Calculated properties

| Crystal | Space group | Method | Remark | Formation energy [eV per atom] |
|---|---|---|---|---|
| MnFeCd | Pnma | r2SCAN | - | 0.23 |
| RbAuS<sub>2</sub> | Cmcm | PBEsol | - | -0.59 |
| CdCu2ZnO4 | Cmmm | r2SCAN | - | -0.94 |
| Ti<sub>2</sub>AuNiCu<sub>2</sub>In<sub>2</sub> | P-4m2 | r2SCAN | - | -0.27 |
| HgGe2O5 | P-1 | PBEsol | - | -1.39 |
| CrHf<sub>2</sub>NbN<sub>4</sub> | C2/m | OFR2 | doubtful: it includes the strain energy of another functional's geometry | -1.40 |
| ZnSnO<sub>3</sub> | R-3c | LDA | doubtful: it includes the strain energy of another functional's geometry | -1.85 |
| Ba<sub>2</sub>SrZr<sub>2</sub>HfO<sub>9</sub> | P-3m1 | AM05 | doubtful: it includes the strain energy of another functional's geometry | -3.41 |